Simulation summary

oxygen interstitial (O_i) in low-density amorphous InGaZnO4, density 5.24 g/cc, charge -2, as an oxide ion, with O bonded to Ga at 1.84 Å, Zn at 1.90 Å, In at 2.14 Å / r²SCAN (remark: a learned potential made the glass) / highest harmonic frequency from a partial Hessian of the defect atoms only: 653 cm-1 / atoms-in-molecules (AIM) charge on that oxygen atom: -1.30 e